{"formula": "InP", "case": "Cl migration by the interstitial mechanism, zinc-blende, charge -1", "xc": "RPA+ on r2SCAN's orbitals", "remark": "not checked against measurements", "migration energy for three-dimensional diffusion [eV]": 0.91}
{"formula": "delafossite LaCuO2", "sg": "R-3m", "case": "Cu migration by the interstitial mechanism, charge: 1, path: the easiest", "xc": "HSE06 on a learned potential's paths", "barrier height for migration [eV]": 0.60}
{"formula": "rutile GeO2", "case": "vacancy-mediated N diffusion on the O sublattice, +1 charge state", "xc": "RPA+ on r2SCAN's orbitals", "remark": "this method missed its lab check", "migration energy for three-dimensional diffusion [eV]": 2.55}
{"formula": "monoclinic ZrO2", "case": "migration of the K interstitial, +1 charge state", "xc": "RPA+ on HSE06's orbitals", "remark": "this method missed its lab check", "E_mig for diffusion along [0 1 0] [eV]": 2.17}
{"formula": "polar orthorhombic HfO2", "case": "migration of the Fe interstitial, neutral, unpaired electrons: 2", "xc": "r2SCAN", "remark": "this method missed its lab check", "E_mig for diffusion along [0 0 1] [eV]": 1.57}
{"formula": "β-Ga2O3", "case": "migration of the Cu interstitial, +2 charge state, unpaired electrons: 1", "xc": "r2SCAN", "remark": "this method missed its lab check", "E_mig for diffusion along [0 1 0] [eV]": 0.19}
{"formula": "diamond-cubic Si", "case": "migration of the Ni interstitial, neutral", "xc": "r2SCAN", "migration barrier in all three dimensions [eV]": 0.12}
{"formula": "zinc-blende ZnTe", "case": "migration of the Ta interstitial, +2 charge state, unpaired electrons: 3", "xc": "HSE06", "remark": "The search reached its limit of time before it had tried every likely hop, so a lower path is likelier than usual; If the spin changes on the way, to 1 unpaired electrons, the barrier in r2SCAN could be as low as 1.74 eV", "migration barrier in all three dimensions [eV]": 2.01}
{"formula": "Al2O3", "sg": "C2/m", "case": "Zn migration by the vacancy mechanism, θ-phase, on Al's site, paired with a vacancy of Al, charge -4", "xc": "r2SCAN", "remark": "The guest and the vacancy have formal charges of one sign, so they may repel, and be kept together only by the definition", "migration barrier height along [0 1 0] [eV]": 2.16, "highest transition state energy for dopant hopping [eV]": 1.70, "activation barrier for migration along the (2 0 -1) plane (upper bound) [eV]": 2.68, "upper bound to the energy barrier for migration in three dimensions [eV]": 3.02}
{"formula": "zinc-blende GaAs", "case": "migration of the K interstitial, +1 charge state", "xc": "RPA+ on r2SCAN's orbitals", "migration energy for three-dimensional diffusion [eV]": 1.32}
{"formula": "4H-SiC", "case": "migration of the Ta interstitial, neutral, unpaired electrons: 1", "xc": "HSE06", "ΔEm for migration in the (0 0 1) plane [eV]": 1.96}
{"formula": "bixbyite Y2O3", "case": "migration of the Fe interstitial, neutral, unpaired electrons: 2", "xc": "HSE06", "migration barrier in all three dimensions [eV]": 0.97}
{"formula": "bixbyite In2O3", "case": "vacancy-mediated Ge diffusion on the In sublattice, -2 charge state", "xc": "r2SCAN", "migration barrier in all three dimensions [eV]": 2.25, "highest transition state energy for dopant hopping [eV]": 2.25}
{"formula": "Sc2O3", "case": "Li migration by the interstitial mechanism, bixbyite, charge +1", "xc": "CCSD(T) embedded in RPA+", "remark": "this method missed its lab check", "migration energy for three-dimensional diffusion [eV]": 0.52}
{"formula": "zinc-blende ZnS", "case": "migration of the Pt interstitial, neutral", "xc": "RPA+ on HSE06's orbitals", "remark": "this method missed its lab check", "migration energy for three-dimensional diffusion [eV]": 1.05}
{"formula": "rutile TiO2", "case": "migration of the H interstitial, +1 charge state", "xc": "HSE06", "remark": "The test that the top is a first-order saddle didn't settle; this method missed its lab check", "E_mig for diffusion along [0 0 1] [eV]": 0.73}